wurtzite AlN with B on 2.08% of the cation sites (stress-free, one quasi-random Al47BN48 cell, single domain) was studied in HSE06 (remark: not checked against measurements), where its C11 equals 411 GPa, its C12 equals 142 GPa, its C13 equals 111 GPa, its C33 equals 385 GPa and its C44 equals 124 GPa. wurtzite-structure AlN with 50% of its cation sites occupied by Ga (zero pressure, one Al24Ga24N48 SQS, single-domain state) was studied in LDA (remark: not checked against measurements), where its C11 equals 380 GPa, its C12 equals 141 GPa, its C13 equals 105 GPa, its C33 equals 400 GPa and its C44 equals 103 GPa.